First-principles data

According to RPBE, Ti transport along the Σ11 (113)/[1$\bar{1}$0] symmetric tilt grain boundary in face-centred cubic Al (remark: the same calculation in r2SCAN missed its lab check; may depend on the cell's width) has an activation energy difference relative to bulk diffusion, along the easiest direction of -0.49 eV and an activation energy of the triple product sδD_gb minus that of bulk diffusion (easiest direction) of -0.54 eV. According to PBEsol, O diffusion along the coincidence interface of Mo(110) with N-terminated wurtzite AlN(000-1) (matched at 6:5 surface cells, rotated by 19.5°, AlN strained by 1.4% and -0.6%) (remark: the same calculation in r2SCAN missed its lab check; an idealized interface; the path in the bulk is nearly flat, and its top is unsure) has an activation energy difference relative to bulk diffusion, along the easiest direction of 2.05 eV and an activation energy of the triple product sδD_gb minus that of bulk diffusion (easiest direction) of -0.24 eV. According to r2SCAN, O diffusion along the coincidence interface of Mo(110) with TiN(001) (12:10 coincidence cell, rotation angle 26.2°, TiN strained by -1.9% and -4.1%) (remark: this method missed its lab check; an idealized interface; the path in the bulk is nearly flat, and its top is unsure) has an activation energy difference relative to bulk diffusion, along the easiest direction of 1.25 eV and an activation energy of the triple product sδD_gb minus that of bulk diffusion (easiest direction) of -1.47 eV. At the RPBE level, silicon diffusion along the (001) Σ5 twist boundary in fcc Ir (remark: the same calculation in r2SCAN missed its lab check; may depend on the cell's width) shows an activation energy difference relative to bulk diffusion, along the easiest direction of -1.02 eV and an activation energy of the triple product sδD_gb minus that of bulk diffusion (easiest direction) of -1.75 eV. According to r2SCAN, Mn transport along the Σ11 (332)/[1$\bar{1}$0] symmetric tilt grain boundary in face-centred cubic Cu (remark: this method missed its lab check; may depend on the cell's width) has an activation energy difference relative to bulk diffusion, along the easiest direction of -0.70 eV and an activation energy of the triple product sδD_gb minus that of bulk diffusion (easiest direction) of -0.94 eV.